Calculated properties

Cs2NaLaH6 in Fm-3m by PBEsol, at the ground state's structure => predicted Ce³⁺ 5d level position below the host CBM 0.50 eV